compound & symmetry & case & functional & remark & E_vac − E_CBM [eV] \\
\hline
AlN & - & film, in (110) orientation,, thickness: approx. 9 Å & PBE+D3 & - & 3.5 \\
Ge₂PBr & Pmn2₁, no. 31 & atomically thin sheet, 2-layer slab & PBE & - & 4.2 \\
Sn₃ZnO₄ & Pmm2, no. 25 & atomically thin sheet, 3-layer slab & LDA & doubtful & 3.2 \\
scheelite-type HfGeO₄(001) surface & - & film thickness 10.6 Å & r2SCAN & - & 3.4 \\